Calculated properties

## lithium manganese chloride (LiMn2Cl6) (P1, No. 1)
r²SCAN+U results
ΔHf: -1.53 eV per atom

## LaNbSi (I4/mmm)
r2SCAN results
ΔHf: -0.57 eV per atom

## Sc6C2NS3 (C2/m)
r2SCAN results
ΔHf: -1.76 eV per atom

## Cr(SO4)2Br (C2/m, No. 12)
r²SCAN+U+rVV10 results
ΔHf: -1.33 eV per atom

## Y3HfIr4 (P4/mmm)
r2SCAN results
ΔHf: -0.91 eV per atom

## YAc(BO3)2 (C2/c, No. 15)
r2SCAN results
ΔHf: -3.35 eV per atom

## intermetallic ScRh2Zn (P4/mmm, No. 123)
r2SCAN results
ΔHf: -0.81 eV per atom

## zirconium(IV) bromide (P2/c, No. 13)
r²SCAN+rVV10 results
ΔHf: -1.58 eV per atom
experimental value: ZrBr4 (Pa-3): formation enthalpy -760.7 kJ/mol, or -1.577 eV/atom (single crystal, 298.15 K, solution calorimetry)

## C30H32N2 (P-1, No. 2)
r²SCAN+rVV10 results
ΔHf: -0.03 eV per atom

## strontium tantalum sulfide (SrTa2S6) (C2/m, No. 12)
r²SCAN+rVV10 results
ΔHf: -1.30 eV per atom

## CsLiMgS2 (I-4m2)
r²SCAN+rVV10 results
ΔHf: -1.62 eV per atom

## NH4InCl3 (P1, No. 1)
r²SCAN+rVV10 results
ΔHf: -0.89 eV per atom

## elpasolite-type K2NaGaF6 (Fm-3m, No. 225)
r2SCAN results
ΔHf: -3.09 eV per atom

## manganese palladium iridium oxide (MnPdIrO6) (P-31c, No. 163)
r²SCAN+U results
ΔHf: -1.04 eV per atom

## Rb3DyHo2O6 (C2/m)
r2SCAN results
ΔHf: -2.99 eV per atom

## intermetallic La6ScZn5 (Cmmm, No. 65)
r2SCAN results
ΔHf: -0.24 eV per atom